Calculated properties

Compound & Symmetry & Theory & Remark & Result \\
\hline
Fe3Co3Ga2 & Im-3m & GGA-PBE & - & largest local moment 2.40 μB; magnetic polarization J 1.37 T; magnitude of the spin polarisation of the Fermi-level density of states 83 %; E(lowest non-FM order) − E(FM) 89 meV per magnetic atom \\
vanadium sulfide VS & P6_3/mmc & r2SCAN+rVV10 & - & largest local moment 2.19 μB; magnetic polarization J 0.00 T \\
sodium nickel gallium fluoride NaNiGaF6 & R3 & r2SCAN+U & - & largest local moment 1.76 μB; magnetic polarization J 0.00 T; E(lowest non-FM order) − E(FM) -2.1 meV per magnetic atom \\
uranium nickel boride U2Ni21B6 & Fm-3m & r²SCAN & the magnetic order is undecided & largest local moment 0.47 μB; magnetic polarization J 0.03 T; magnitude of the spin polarisation of the Fermi-level density of states 7 % \\